{"formula": "monoclinic FeMnBaF7", "sg": "P21/c, No. 14", "xc": "r2SCAN+U", "hole mass (at 20° from [101]) [m_e]": 18, "hole mass (along b) [m_e]": 24}
{"formula": "monoclinic TiSrRbBr6", "sg": "Cc, No. 9", "xc": "r2SCAN+U+rVV10", "hole mass (along b) [m_e]": 8.7, "hole mass (at 10° from [101]) [m_e]": 9.3, "hole mass (at 20° from a) [m_e]": 20}